DFT results

With r2SCAN+rVV10, we obtain for wurtzite AlN doped with 16.7% Y on the cation sites (film orientation (0001), biaxial strain -3%, one Al40Y8N48 SQS, switching path: uniform, via layered hexagonal) (remark: not checked against measurements) a switching barrier of 574.8 meV per formula unit and an energy of the reversed state relative to the start, with the dopants left in place of 8.1 meV per formula unit.
Calculations on ZrO2:Gd (Pca2₁, 6.25% cation-site substitution, 1.56% of O sites vacant for charge balance) (stress-free, one Zr30Gd2O63 SQS, homogeneous ferroelectric reversal, oxygen shifting across the cation planes via the Pbcm phase) with LDA (remark: not checked against measurements) yield a switching barrier of 144.0 meV per formula unit, an energy of the reversed state relative to the start, with the dopants left in place of 15.4 meV per formula unit and a spontaneous polarization (half the charge switched along c) of 68.1 μC/cm².
Calculations on ferroelectric orthorhombic (Pca2_1) HfO2 with 1.56% uncompensated oxygen vacancies (per O site) (Pbcm-mediated uniform switching, O displaced through the metal planes, Hf32O63 supercell, no external stress) with r2SCAN (remark: not checked against measurements) yield a switching barrier of 174.0 meV per formula unit, an energy of the reversed state relative to the start, with the dopants left in place of 0.0 meV per formula unit and a spontaneous polarization (half the charge switched along c) of 68.8 μC/cm².
With r2SCAN+rVV10, we obtain for wurtzite GaN doped with 16.7% Y on the cation sites (zero stress, single Ga40Y8N48 SQS, lowest-energy unconstrained switching path found, 48 f.u. reversed) (remark: not checked against measurements) a switching barrier of 90.2 meV per formula unit.
With PBEsol, we obtain for wurtzite AlN with B on 4.17% of the cation sites ((0001) film at +3% biaxial strain, one quasi-random Al46B2N48 cell, uniform polarization reversal through the layered hexagonal structure) (remark: not checked against measurements) a switching barrier of 206.1 meV per formula unit and an energy of the reversed state relative to the start, with the dopants left in place of 0.0 meV per formula unit.
With r2SCAN+rVV10, we obtain for wurtzite GaN doped with 50% Lu on the cation sites (zero stress, single Ga24Lu24N48 SQS, lowest-energy unconstrained switching path found, 48 f.u. reversed) (remark: not checked against measurements) a switching barrier of 57.0 meV per formula unit.
With r2SCAN, we obtain for wurtzite GaN co-doped with Sr (8.33% of cation sites) and Zr (8.33% of cation sites) (zero stress, single Ga40Sr4Zr4N48 SQS, lowest-energy unconstrained switching path found, 48 f.u. reversed) (remark: not checked against measurements) a switching barrier of 88.3 meV per formula unit.
With HSE06 on r2SCAN+rVV10 geometries, we obtain for HfO2 in the polar orthorhombic Pca2_1 structure with Zr replacing 50% of the cations, the dopants filling adjacent (001) cation planes of the polar phase in turn (stress-free Hf16Zr16O64 supercell, uniform polarization switching with interchange of the polar and nonpolar layers) (remark: not checked against measurements; may be too low, as this method's own top may lie elsewhere; another path to the same state is lower) a switching barrier of 47.5 meV per formula unit.
With r2SCAN, we obtain for Hf0.5Zr0.5O2:Nd (Pca2₁, 12.5% cation-site substitution, 3.12% of O sites vacant for charge balance) (zero stress, single Hf14Zr14Nd4O62 SQS, lowest-energy unconstrained switching path found, 32 f.u. reversed) (remark: not checked against measurements) a switching barrier of 63.2 meV per formula unit.
Calculations on lanthanum-doped wurtzite AlN (16.7% of cation sites) with dopants filling consecutive basal planes in turn (zero stress, Al40La8N48 supercell, homogeneous polarization switching via the layered hexagonal phase) with r2SCAN+rVV10 (remark: not checked against measurements) yield a switching barrier of 388.8 meV per formula unit, an energy of the reversed state relative to the start, with the dopants left in place of 0.1 meV per formula unit and a spontaneous polarization (half the charge switched along c) of 121.1 μC/cm².
Calculations on wurtzite Ga0.75Sc0.25N with Al on 25% of the cation sites (stress-free, one quasi-random Ga24Sc12Al12N48 cell, uniform polarization reversal through the layered hexagonal structure) with r2SCAN (remark: not checked against measurements) yield a switching barrier of 234.1 meV per formula unit and an energy of the reversed state relative to the start, with the dopants left in place of 1.9 meV per formula unit.
Calculations on wurtzite GaN co-doped with Mg (12.5% of cation sites) and Si (12.5% of cation sites) (zero stress, single Ga36Mg6Si6N48 SQS, lowest-energy unconstrained switching path found, 48 f.u. reversed) with r2SCAN+rVV10 (remark: not checked against measurements) yield a switching barrier of 97.7 meV per formula unit.
Calculations on HfO2:Ca (Pca2₁, 3.12% cation-site substitution, 1.56% of O sites vacant for charge balance) ((111) film, -2% biaxial strain, Hf31CaO63 SQS cell, homogeneous polarization switching via the tetragonal phase) with HSE06 on r2SCAN+rVV10 geometries (remark: not checked against measurements; the tetragonal structure is no minimum here, so the path may pass by others) yield a switching barrier of 48.0 meV per formula unit.
With PBEsol, we obtain for polar orthorhombic (Pca21) HfO2 with Gd on 6.25% of the cation sites, Ti on 3.12% of the cation sites and compensating vacancies on 1.56% of the O sites (stress-free, one quasi-random Hf29Gd2TiO63 cell, uniform polarization reversal with oxygen crossing the cation planes, through Pbcm) (remark: not checked against measurements) a switching barrier of 151.6 meV per formula unit, an energy of the reversed state relative to the start, with the dopants left in place of 7.1 meV per formula unit and a spontaneous polarization (half the charge switched along c) of 67.8 μC/cm².
With r2SCAN, we obtain for wurtzite Al0.75Sc0.25N with La on 8.33% of the cation sites ((0001) film at -2% biaxial strain, one quasi-random Al32Sc12La4N48 cell, uniform polarization reversal through the layered hexagonal structure) (remark: not checked against measurements) a switching barrier of 471.1 meV per formula unit, an energy of the reversed state relative to the start, with the dopants left in place of 19.6 meV per formula unit and a spontaneous polarization (half the charge switched along c) of 121.5 μC/cm².
Calculations on wurtzite AlN co-doped with Ca (12.5% of cation sites) and Si (12.5% of cation sites) (zero stress, single Al36Ca6Si6N48 SQS, lowest-energy unconstrained switching path found, 48 f.u. reversed) with HSE06 on r2SCAN+rVV10 geometries (remark: not checked against measurements) yield a switching barrier of 64.5 meV per formula unit.
With r2SCAN, we obtain for ZrO2:Y (Pca2₁, 6.25% cation-site substitution, 1.56% of O sites vacant for charge balance) ((001) film, +2% biaxial strain, Zr30Y2O63 SQS cell, homogeneous polarization switching via the tetragonal phase) (remark: not checked against measurements; the tetragonal structure is no minimum here, so the path may pass by others) a switching barrier of 31.9 meV per formula unit, an energy of the reversed state relative to the start, with the dopants left in place of 12.3 meV per formula unit and a spontaneous polarization (half the charge switched along c) of 38.2 μC/cm².
Calculations on Si-doped polar orthorhombic Hf0.5Zr0.5O2 (Pca2₁) with Si on 3.12% of cation sites (zero stress, single Zr16Hf15SiO64 SQS, lowest-energy unconstrained switching path found, 32 f.u. reversed) with r2SCAN (remark: not checked against measurements) yield a switching barrier of 14.0 meV per formula unit.
With r2SCAN+rVV10, we obtain for Hf0.5Zr0.5O2 in the polar orthorhombic Pca2_1 phase (biaxially strained (-2%) (111) film, single Hf16Zr16O64 SQS, coherent polarization reversal by exchange of the polar and nonpolar spacer layers) (remark: not checked against measurements) a switching barrier of 49.1 meV per formula unit, a spontaneous polarization (half the charge switched along c) of 57.6 μC/cm² and a spontaneous polarization (normal to the film) of 34.4 μC/cm².
Calculations on polar orthorhombic (space group No. 29) Hf0.5Zr0.5O2 with Y on 6.25% of cation sites, compensating V_O on 1.56% and uncompensated V_O on 3.12% of O sites (stress-free, one Hf15Zr15Y2O61 SQS, homogeneous ferroelectric reversal, oxygen shifting across the cation planes via the Pbcm phase) with LDA (remark: not checked against measurements) yield a switching barrier of 135.3 meV per formula unit, an energy of the reversed state relative to the start, with the dopants left in place of 15.8 meV per formula unit and a spontaneous polarization (half the charge switched along c) of 65.9 μC/cm².
With r2SCAN, we obtain for wurtzite Al0.75Sc0.25N doped with 16.7% Y on the cation sites (film orientation (0001), biaxial strain +1%, one Al28Sc12Y8N48 SQS, switching path: uniform, via layered hexagonal) (remark: not checked against measurements) a switching barrier of 194.6 meV per formula unit and an energy of the reversed state relative to the start, with the dopants left in place of -1.1 meV per formula unit.
With LDA, we obtain for charge-compensated Al/Ga co-doped polar orthorhombic Hf0.5Zr0.5O2 (Pca2_1) with Al on 3.12% and Ga on 3.12% of cation sites and vacancies on 1.56% of O sites (no applied stress, Hf15Zr15AlGaO63 quasirandom supercell (one configuration), homogeneous reversal via polar-spacer layer interchange) (remark: not checked against measurements) a switching barrier of 44.9 meV per formula unit, an energy of the reversed state relative to the start, with the dopants left in place of 26.6 meV per formula unit and a spontaneous polarization (half the charge switched along c) of 48.2 μC/cm².
Calculations on Ce-doped polar orthorhombic ZrO2 (Pca2₁) with Ce on 6.25% of cation sites (biaxially strained (-2%) (001) film, single Zr30Ce2O64 SQS, coherent polarization reversal, O-crossing path through Pbcm (cation planes traversed)) with r2SCAN+rVV10 (remark: not checked against measurements) yield a switching barrier of 112.3 meV per formula unit, an energy of the reversed state relative to the start, with the dopants left in place of -0.1 meV per formula unit and a spontaneous polarization (half the charge switched along c) of 66.8 μC/cm².
With HSE06 on r2SCAN+rVV10 geometries, we obtain for ZrO2:Fe (Pca2₁, 12.5% cation-site substitution, 3.12% of O sites vacant for charge balance) (no applied stress, Zr28Fe4O62 quasirandom supercell (one configuration), homogeneous reversal via polar-spacer layer interchange) (remark: not checked against measurements) a switching barrier of 61.8 meV per formula unit.